DFT (PBE) gives LiZn2AlS4 (space group Pmn21) a calculated least direct gap of 2.88 eV.
HSEsol predicts that BeAl₂S₄ (space group Fd3̄m, cubic) has a formation energy of -1.24 eV/atom.
r2SCAN+U predicts that K₂NaMoF₆ (space group Fm3̄m, cubic) has a density of 3.36 g/cm³. In experiments on it, the density is 3.2 g/cm³ (elpasolite, powder).
r2SCAN meta-GGA predicts that Mn2RhGe (space group F-43m) has a formation energy of -0.34 eV/atom.
HSEsol gives ICl (space group P2₁/c, monoclinic) a formation energy of -0.16 eV/atom. Experiment gives it a formation enthalpy of -8.44 kcal/mol (α, 298 K).
r2SCAN meta-GGA gives NaInF₄ (space group P2/c, monoclinic) a volume of 13.9 Å³/atom.
r2SCAN+U predicts that Tl₃CoCl₆ (space group R3̄, rhombohedral) has a formation energy of -1.04 eV/atom.
r2SCAN meta-GGA predicts that double perovskite La₂MnFeO₆ (space group P2₁/c, monoclinic) has a magnetic moment of 0.00 μB/atom.